Calculated properties

| formula | symmetry | method | result |
|---|---|---|---|
| Rb1 Se2 Sm1 | R-3m, No. 166 | r2SCAN+rVV10 | distance to the next valence band 0.00 eV |
| Mg2 Nb2 O7 | P-1, No. 2 | DFT (r2SCAN) | elastic constant (C11) 179 GPa; elastic constant (C12) 48.1 GPa; elastic constant (C13) 52.4 GPa; elastic constant (C22) 154 GPa; elastic constant (C23) 46.2 GPa; elastic constant (C33) 153 GPa |
| C17H12Cl2N2O2Pb | P-1, No. 2 | r2SCAN+rVV10 | electron density of states mass 7.2 m_e; effective density of conduction states at 300 K 4.9e+20 per cm³; distance to the next conduction band 0.05 eV; hole mass 7.5 m_e; hole density of states mass 5.6 m_e; effective density of valence states at 300 K 3.3e+20 per cm³ |
| Zr6AlP2 | P-62m | DFT (r2SCAN) | permittivity at 633 nm (ε1) -6.8; permittivity at 633 nm (ε2) 27 |